DFT results

formula, space group, system, theory, remark, defect pairing energy (negative when pairing is favourable) [eV]
In₆Ga₁₂As₃Bi₂Sb₁₃, Cm, near pair, r²SCAN, doubtful: the reference from which the result counts may be unsound, -0.070
IrPt₁₁Ag₄, P4/mmm, middle pair, HSE06, doubtful: it includes the strain energy of another functional's geometry, 0.142
Nb₁₀LiGa₇, Cm, near pair, SOGGA, doubtful: it includes the strain energy of another functional's geometry, -0.970
Mg₂Ga₁₀B₃N₃P₁₂, Cm, two widely spaced dopants, r²SCAN, "doubtful: the cells may differ in a second way, such as a distortion that only some of them made, so their differences needn't come from the stated change", 1.846
Cd₅HgSbSe₅, R3, near pair, PET-OMat-S (machine-learned potential), -, -0.450
Bi₂CN₁₇, P1, two widely spaced dopants, PET-OMat-S+D3(BJ) (machine-learned potential), -, 0.077
ZrW₆B₇, P1̄, near pair, HSE06, doubtful: it includes the strain energy of another functional's geometry, 0.118
NaGa₅S₉, P1, near pair, PBEsol, -, 0.508
Ta₂Mo₂SSe₆I, Cm, two widely spaced dopants, MS0, doubtful: it includes the strain energy of another functional's geometry, 0.178
Mg8PSe7, Cm, far pair, PBEsol+D3(BJ), doubtful: it includes the strain energy of another functional's geometry, -0.038
In6Al5GeP10Sb2, Cm, close pair, LDA, doubtful: it includes the strain energy of another functional's geometry, 0.100
B₂₄AuSi₇, Cm, near pair, LDA, doubtful: it includes the strain energy of another functional's geometry, -0.016
Sc₄CdGa₁₁, Ama2, two widely spaced dopants, LDA, doubtful: it includes the strain energy of another functional's geometry, 0.051
Ta₄CrMo₅C₄N₆, P3m1, near pair, PET-OMat-S (machine-learned potential), "doubtful: the cells may differ in a second way, such as a distortion that only some of them made, so their differences needn't come from the stated change", -0.293
Zr9Mo3PdRh5, P-31m, middle pair, HSE03, doubtful: it includes the strain energy of another functional's geometry, -0.246
Y2Pd6PS7, R3, far pair, PET-OMat-S (machine-learned potential), -, 0.015
Si₁₀C₉Br, Cm, two widely spaced dopants, mBEEF, doubtful: it includes the strain energy of another functional's geometry, -0.429
Be₆Nb₈V, P4/mbm, middle pair, HISS, doubtful: it includes the strain energy of another functional's geometry, -0.024
Cd₅CuZnSTe₆, P1, near pair, mBEEF, doubtful: it includes the strain energy of another functional's geometry, -0.168
ZnCo₅Al₃Si₆, P31m, two widely spaced dopants, SevenNet-l3i5 (machine-learned potential), -, -0.062
Cd₃Zn₆Se₃AsTe₅, P1, near pair, CHGNet 0.3.0 (machine-learned potential), -, 0.068
Hf₄Zn₅GaAl₆, Cm, two widely spaced dopants, r2SCAN+SOC, doubtful: it includes the strain energy of another functional's geometry, 0.038
Ga₅SnP₂As₂Sb₂, Cm, two widely spaced dopants, OFR2, doubtful: it includes the strain energy of another functional's geometry, -0.201
La₆Pd₉Au₃Si₂Sb₁₀, C222, near pair, PBEsol, doubtful, -0.337